DFT results

Q: What does r²SCAN and r²SCAN+rVV10 give for tetragonal ZnInAlSe₄ [I4̄, #82]?
A: The ε∞ is 6.24, the lattice contribution to the static dielectric constant is 3.05, the refractive index n is 2.50, the optical anisotropy Δn is 0.005, the reflectivity below the band gap is 0.183 and the electronic part of the polarisability (αel) is 27.1 Å³ per formula unit.

Task: estimate the r²SCAN and r²SCAN+rVV10 result for MgCd4S5 [I-4].
Answer: ε∞ 5.04, lattice contribution to the static dielectric constant 3.20, refractive index n 2.24, optical anisotropy Δn 0.000, reflectivity below the band gap 0.147 and electronic part of the polarisability (αel) 33.5 Å³ per formula unit

Task: estimate the r²SCAN+U and HSE06 result for tetragonal TbCrO₄ (terbium chromate(V)) [I4₁22, #98].
Answer: ε∞ 4.07, lattice contribution to the static dielectric constant 8.86, refractive index n 2.02, optical anisotropy Δn 0.217, reflectivity below the band gap 0.114 and electronic part of the polarisability (αel) 9.62 Å³ per formula unit

Q: What does r²SCAN+U and HSE06 give for BiMnO(AsO4) [P-1]?
A: The ε∞ is 3.94, the lattice contribution to the static dielectric constant is 9.62, the refractive index n is 1.98, the optical anisotropy Δn is 0.105, the reflectivity below the band gap is 0.109 and the electronic part of the polarisability (αel) is 13.2 Å³ per formula unit.

Q: What does HSE06 give for hexagonal SrZnOTe [P6₃mc, #186]?
A: The ε∞ is 5.22, the refractive index n is 2.28, the optical anisotropy Δn is 0.288, the reflectivity below the band gap is 0.153 and the electronic part of the polarisability (αel) is 13.1 Å³ per formula unit.

Q: What does r²SCAN and r²SCAN+rVV10 give for monoclinic ZrSeS₂ [P2₁/m, #11]?
A: The ε∞ is 7.61, the lattice contribution to the static dielectric constant is 3.06, the refractive index n is 2.76, the optical anisotropy Δn is 0.755, the reflectivity below the band gap is 0.219 and the electronic part of the polarisability (αel) is 14.6 Å³ per formula unit.

Task: estimate the HSE06 result for monoclinic Li₆PS₅I [Cc, #9].
Answer: ε∞ 3.72, refractive index n 1.93, optical anisotropy Δn 0.016, reflectivity below the band gap 0.101 and electronic part of the polarisability (αel) 29.7 Å³ per formula unit

Q: What does r²SCAN and r²SCAN+rVV10 give for monoclinic Au₂In₂Se₃S [C2, #5]?
A: The ε∞ is 7.97, the lattice contribution to the static dielectric constant is 4.69, the refractive index n is 2.82, the optical anisotropy Δn is 0.097, the reflectivity below the band gap is 0.227 and the electronic part of the polarisability (αel) is 34.5 Å³ per formula unit.

Task: estimate the HSE06 result for tetragonal silver monoxide.
Answer: ε∞ 11.0, refractive index n 3.31, optical anisotropy Δn 0.759, reflectivity below the band gap 0.288 and electronic part of the polarisability (αel) 4.93 Å³ per formula unit

Q: What does HSE06 give for monoclinic Ca₂MoO₅ [C2, #5]?
A: The ε∞ is 3.36, the refractive index n is 1.83, the optical anisotropy Δn is 0.125, the reflectivity below the band gap is 0.087 and the electronic part of the polarisability (αel) is 12.7 Å³ per formula unit.

Task: estimate the HSE06 result for trigonal Li₃CeSb₂ [P3̄m1, #164].
Answer: ε∞ 12.4, refractive index n 3.53, optical anisotropy Δn 0.032, reflectivity below the band gap 0.312 and electronic part of the polarisability (αel) 25.9 Å³ per formula unit

Task: estimate the HSE06 result for orthorhombic La₃YV₄O₁₆ [C222, #21].
Answer: ε∞ 3.73, refractive index n 1.93, optical anisotropy Δn 0.192, reflectivity below the band gap 0.101 and electronic part of the polarisability (αel) 40.2 Å³ per formula unit

Task: estimate the HSE06 result for tetragonal Ba₄In₂Se₂S₅ [P4/mbm, #127].
Answer: ε∞ 5.22, refractive index n 2.28, optical anisotropy Δn 0.114, reflectivity below the band gap 0.153 and electronic part of the polarisability (αel) 51.6 Å³ per formula unit

Task: estimate the r2SCAN result for Ba4Nb2WO12 [R3m].
Answer: ε∞ 4.60, lattice contribution to the static dielectric constant 134, refractive index n 2.15, optical anisotropy Δn 0.128, reflectivity below the band gap 0.133 and electronic part of the polarisability (αel) 35.4 Å³ per formula unit

Q: What does HSE06 give for triclinic NdBO₃ (neodymium borate) [P1̄, #2]?
A: The ε∞ is 3.30, the refractive index n is 1.82, the optical anisotropy Δn is 0.124, the reflectivity below the band gap is 0.084 and the electronic part of the polarisability (αel) is 6.34 Å³ per formula unit.
Experiment gives NdBO3 (Pnma) a refractive index of 1.903 (at 589 nm, greatest principal value).

Task: estimate the HSE06 result for hexagonal Ba₅Mn₃O₁₂F [P6₃/m, #176].
Answer: ε∞ 3.31, refractive index n 1.82, optical anisotropy Δn 0.017, reflectivity below the band gap 0.084 and electronic part of the polarisability (αel) 38.1 Å³ per formula unit